amorphous gallium zinc oxide with an atomic Ga:Zn ratio of 1:5, Zn atom (with a share of the trapped electrons; neighbours O at 1.94, 1.95 and 1.99 Å; nearest metal Zn at 2.58 Å; 2.07 Å from the defect) at an O vacancy (charge 0; the missing O was bonded to 4 Zn; nearest metals Zn at 1.5 Å, Zn at 1.7 Å, Zn at 2.0 Å, Zn at 2.1 Å and Zn at 2.8 Å); r2SCAN (remark: such values missed their lab check; a learned potential made the glass); C_Q(⁶⁷Zn): 21.2 MHz; EFG asymmetry parameter η: 0.43
a shorted capacitor of wurtzite AlN (0001) between Co-ended CoSi2(001) electrodes, 8 cation planes thick, fluorite-type CoSi2 strained to fit the film, abrupt single-domain model; RPBE on r²SCAN+rVV10 geometries (remark: not checked against measurements; an electrode reconstructed); out-of-plane E-field in the film (negative if depolarizing): -7.5 MV/cm
In-Ga-Zn oxide (amorphous, 2:1:3 metal atomic ratio), O atom (bonded to 2 In and 1 Ga at 1.89 to 2.07 Å), melt-quench model no. 2, without defects; HSE06 on r²SCAN geometries (remark: such values missed their lab check; a learned potential made the glass); ¹⁷O quadrupolar coupling constant C_Q: 4.79 MHz
gas-phase dissociative electron attachment e⁻ + PCl2(OtBu) → PCl(OtBu) + Cl⁻; B2GP-PLYP-D3(BJ)//ωB97X-D3(BJ) (remark: not checked against measurements); thermodynamic threshold energy at 0 K: -0.12 eV
gaseous CF2, name: difluorocarbene; CCSD(T)//ωB97X-D3(BJ); vertical ionisation energy (VIE): 12.25 eV; adiabatic ionization energy: 11.41 eV; adiabatic electron affinity (EA_a): 0.14 eV
Cl substituting for Al at the coincidence interface of RuAl(110) with Si-terminated 3C-SiC(111), one solute atom per 1.64 nm², matched at 13:20 surface cells, rotated by 16.1°, SiC strained by 0.8% and -1.3%; RPBE (remark: the same calculation in r2SCAN missed its lab check; an idealized interface, with no sites tried inside the SiC); Rice-Wang change in cleavage work per impurity atom (negative when embrittling), impurity left on the RuAl side of the cleaved interface: -1.31 eV
perovskite SrTiO3/BaTiO3 (001) superlattice, 1 and 1 cation planes in turn, stress-free, space group Cm, pseudocubic axes a ≤ b; LDA (remark: not checked against measurements); lattice parameter a: 3.903 angstrom; cell length b: 3.903 angstrom; cell parameter along the c axis: 3.897 angstrom; Vf.u.: 59.37 Å³; average inter-octahedral bond angle at the shared anions: 175.8 degrees
second transition state in the aqueous cleavage of the Si-B bond of SiH2(OH)-BH3⁻ (a cluster model of boron-doped silicon) by HF2⁻, 3 further explicit waters, etchant at 1 mol/L, direct path with no adduct; at this point: Si-F forms and Si-B breaks; B3LYP-D4/C-PCM (remark: continuum solvation is poor at so high a charge); length of the Si–B bond to the leaving group: 2.349 angstrom; magnitude of the imaginary vibrational frequency: 42 cm⁻¹; r(Si–F, forming): 2.932 angstrom; angle θ between the incipient bond and the bond to the leaving group (LG): 149 degrees
oxidation of the Si–C bond in low-k OSG (modeled as a SiF3-CH3 cluster) by H2SO5 in water, multi-step oxidation pathway, 3 extra explicit waters, 1 mol L⁻¹ pre-associated etchant; r²SCAN-D4/SMD//B3LYP-D4 (remark: this method missed its lab check; B3LYP-D4 and ωB97M-V disagree, so the saddle may be misplaced); Gibbs free energy barrier at 25 °C (largest rise from the reactants or any preceding minimum): 97.6 kJ/mol; log10 of the pseudo-first-order Eyring rate constant per bond in s⁻¹ at 25 °C and 1 mol/L preassociated etchant: -4.3
single Ru adatom on the W(110) surface alloy with 25 at.% Ni in the outermost layer; r²SCAN+rVV10 (remark: this method missed its lab check on metal adatoms; the added element's arrangement is assumed); ΔE_ads from the free atom (negative = exothermic): -6.621 eV
face-centered cubic Rh, Zr at a substitutional site; RPBE (remark: the same calculation in PBEsol missed its lab check); V_rel: 6.4 Å³; formation energy sensitivity to equibiaxial tensile strain in the (111) plane, ∂E_form/∂ε: -143 meV/%; strain coefficient of the formation energy for uniaxial stress along [100], tension positive: -39 meV/%
N2H4 on β-Si3N4(0001) (6.0 F/nm², 6.0 NH/nm²), molecular adsorbate, areal density 0.67 nm⁻²; rev-vdW-DF2//r²SCAN+rVV10 (remark: not checked against measurements); adsorption energy, defined as E(adsorbate/surface) − E(surface) − E(free adsorbate): -0.50 eV
dissociative attachment process e + SnCl2Br2 → Br + SnCl2Br⁻ in the gas phase; PBE0-D3(BJ)//ωB97X-D3(BJ) (remark: not checked against measurements); thermodynamic threshold energy at 0 K: -1.01 eV
gas-phase dissociative electron attachment e⁻ + ZrF(NMe2) → ZrF + NMe2⁻; CCSD(T)//ωB97X-D3(BJ) (remark: not checked against measurements; a ground state's spin is unsure); thermodynamic threshold energy at 0 K: 3.23 eV
clean (110) surface of IrO2, surface Ir atom (bonded to 6 O; 1.2 Å below the surface's top heavy atom; one of 6 alike); RPBE ΔSCF on r²SCAN+rVV10 geometries (remark: its lab check passed, but had no case like this; the thin slab distorts); Ir 4f7/2 binding energy shift relative to the substrate peak: -0.15 eV
Si4O5N2 on Si(001), Si atom (bonded to 4 Si at 2.36 to 2.47 Å; 1.9 Å from the defect's centre; 5.9 Å into the Si from the interface) at a Si vacancy (charge -1; spin moment 1 μB; 5.1 Å into the Si from the interface) in a stack; PBEsol ΔSCF on HSE06 geometries (remark: atoms' shifts narrowly missed their lab check; one small model of the interface; the mean of any spin-split line; atoms move off their sites; the defect has rebonded away from its first site; the frozen core made Si's shifts 12% too large in test molecules); Si 2p core-level binding-energy shift ΔEB from the average peak position inside the pristine silicon: -0.27 eV
polar orthorhombic (Pca21) HfO2 with Sn on 6.25% of the cation sites and uncompensated vacancies on 1.56% of the O sites, stress-free, one quasi-random Hf30Sn2O63 cell, lowest unconstrained path found for polarization reversal in 32 formula units; r²SCAN+rVV10 (remark: the saddle is unconfirmed); V/N_cation at the transition state: 32.87 Å³; theoretical E_gap (at the transition state): 3.11 eV
Ge dangling bond backed by two Si and one Ge near the interface of SiO2 on relaxed Si0.5Ge0.5(001), 0.5 Å from interface 2 on the Si0.5Ge0.5 side; HSE06 (remark: one site in one model; one charge is only metastable; this method failed its lab check on Si and SiC); thermodynamic charge transition level ε(+1/0) referenced to the Si0.5Ge0.5 valence band maximum: -0.48 eV
Si(NH2)F2-NH2 + HF reaction in water (Si–N bond breaking, silicon nitride cluster model), 3 added explicit waters, c(etchant) = 1 mol/L, along the associative path; B3LYP-D4/C-PCM (remark: this method missed its lab check; ωB97M-V's Si-N barriers are far below those from measured etch rates); Gibbs free energy increase at 25 °C between the two points that define the ωB97M-V barrier: 52.3 kJ/mol
periclase (MgO), vacant Mg site, charge +2, spin 2, about D4h symmetry, nucleus: Mg with 6 O at 2.07 to 2.14 Å, 2.14 Å from the atom with the most spin, mean of 8 alike; HSE06 (remark: HSE06, which gave the structure, may spread the hole too far; the isotropic part lacks core polarization); isotropic part of the ²⁵Mg hyperfine tensor: 0.71 MHz; ²⁵Mg axial hyperfine parameter b (A∥ = a + 2b): -0.06 MHz
[TiCl(OH)3(H2O)2](aq), geometry: distorted octahedral, multiplicity: 1; ωB97M-V/SMD//B3LYP-D4 with no outer waters; HOMO eigenvalue: -10.244 eV; LUMO level (possibly a diffuse orbital): 0.368 eV; ΔG_solv (implicit solvent): -152.0 kJ/mol; molecular dipole moment: 12.75 D
CsCl-type NiAl(110) / about 10 Å of melt-quenched W2N / CsCl-type NiAl(110) junction, lowest-energy of 3 small samples, layers listed bottom to top, close-packed rows parallel; RPBE (remark: the same calculation in r2SCAN missed its lab check; a learned potential made the glass; the film has reacted with the leads); rigid work of separation at the weakest rigid cut: 2.46 J m⁻²; relaxed work of separation at the weakest rigid cut: 1.27 J m⁻²; rigid work of separation (between the lower NiAl and the W2N): 2.46 J/m²; rigid work of separation (between the W2N and the upper NiAl): 3.62 J/m²
BaAu2Sb2 (space group P21/m), r2SCAN structure, axes b < a < c; LAK + Boltzmann transport with a constant mean free path (remark: the same calculation in r2SCAN missed its lab check; without dispersion, so weakly bound layers or chains may lie too far apart; so anisotropic that a polycrystal's value can lie far from the mean); Hall carrier density at 295 K from the absolute value of the average Hall coefficient: 1.89 ×10²² cm⁻³; 295 K Hall mobility per nm of MFP: 1.40 cm² V⁻¹ s⁻¹
amorphous HfO2 surface with an OH density of 6.7 nm⁻², tricarbonyl(trimethylenemethane)ruthenium adsorbed on a full inhibitor layer of (dimethylamino)trimethylsilane (bound by SiMe3(NMe2) + H* → SiC3H9* + C2H7N; 2.5 per nm²), A = 1.19 nm² per cell; rev-vdW-DF2//r²SCAN+rVV10 (remark: not checked against measurements; one patch of a glass that a learned potential made); E_ads of the molecule (negative = bound): -0.56 eV
isolated neutral S–Sc atom pair, lowest state found, φ defined by V(r) = (Z_1Z_2e²/4πε_0r)φ(r); scalar-relativistic r²SCAN (remark: not checked against measurements); screening function χ at an internuclear separation of 0.15 Å: 0.359; screening function χ at an internuclear separation of 0.2 Å: 0.275; screening function χ at an internuclear separation of 0.25 Å: 0.219; screening function χ at an internuclear separation of 0.3 Å: 0.179; screening function χ at an internuclear separation of 0.35 Å: 0.143; screening function χ at an internuclear separation of 0.4 Å: 0.115
dissociative attachment of a free electron to an isolated RuH molecule producing Ru and H⁻; r²SCAN-D4//ωB97X-D3(BJ) (remark: not checked against measurements; an atom's spin-orbit lowering may be too small); thermodynamic threshold energy at 0 K: 2.03 eV
F-for-O substitution in amorphous Ga-Zn oxide with 5 Ga to every 1 Zn, charge -1, as a fluoride ion, with two electrons trapped near it, with F bonded to Ga at 1.93 Å, Zn at 2.03 Å; r2SCAN (remark: a learned potential made the glass; the ion has left its site, so it's more like an interstitial near a neutral vacancy); harmonic wavenumber of the highest localised defect vibration (host immobilised): 456 cm⁻¹; Bader charge on that F atom: -0.80 e
product complex of the gas-phase reaction MoH2Cp2 + Si(OSiH3)3 → MoHCp2 + SiH(OSiH3)3, doublet; second reactant: a molecular model of an E′ centre, which is a threefold Si with an unpaired electron; surface modeled: silica; PW6B95-D3(BJ)//ωB97X-D3(BJ) (remark: not checked against measurements); enthalpy minus the summed enthalpies of the isolated reactants, all at 298 K: -156.3 kJ/mol
non-crystalline Al2O3 on (001)-oriented In2O3 in the bixbyite structure, O atom (bonded to 4 Al at 1.75 to 2.05 Å; 4.6 Å into the amorphous Al2O3 from the interface) in a stack; PBEsol ΔSCF on HSE06 geometries (remark: atoms' shifts narrowly missed their lab check; one small model of the interface; includes this model's interface dipole); core-level O 1s binding-energy shift (relative to the mean line inside the bixbyite In2O3): 1.34 eV; initial-state part of the O 1s shift (relative to the mean line inside the bixbyite In2O3): -0.14 eV; final-state (screening) part of the O 1s shift (relative to the mean line inside the bixbyite In2O3): 1.48 eV
t-phase Hf0.5Zr0.5O2 (P42/nmc) with 6.25% Lu (cation-site basis) and 1.56% compensating O vacancies (O-site basis), zero stress, one Hf15Zr15Lu2O63 special quasirandom structure (SQS); r²SCAN+rVV10 (remark: not checked against measurements); shortest lattice parameter of the pseudocubic cell: 5.075 angstrom; intermediate axis length of the pseudocubic unit cell: 5.080 angstrom; maximum pseudocubic lattice parameter: 5.163 angstrom
antiparallel-stacked PtS2 bilayer (interlayer sliding, AbC AcB → AbC BaC), compressive normal stress of 8 GPa across the layers, letters run bottom to top, capital letters denote anions; r²SCAN+rVV10 (remark: not checked against measurements); shear domain-wall energy per unit length in the FK model: 1.690 eV/nm; FK-model line energy of a tensile stacking boundary: 2.811 eV/nm; tensile soliton width (Frenkel-Kontorova model): 2.92 nm
antipolar orthorhombic (Pbca) ZrO2 with Mg on 3.12% of the cation sites and compensating vacancies on 1.56% of the O sites, stress-free, one quasi-random Zr31MgO63 cell; r²SCAN+rVV10; average AIM (Bader) charge of Mg: 1.77 e; average AIM (Bader) charge of Zr: 2.69 e; average AIM (Bader) charge of O: -1.35 e